| compound | space group | method | net magnetic moment μ [μB/atom] |
|---|---|---|---|
| Zn2AuPt | I4/mmm, No. 139 | DFT (PBE) | 0.00 |